Simulation summary

monoclinic PtSnS3Se (Pm), ultrathin sheet, 2 layers
functional: PBE+D3(BJ)
remark: doubtful
electron affinity χ: 5.14 eV

monoclinic Cd2MgSeTe2 (Cm), (010)-oriented surface, 11.2 Å film
functional: PBEsol
electron affinity χ: 3.94 eV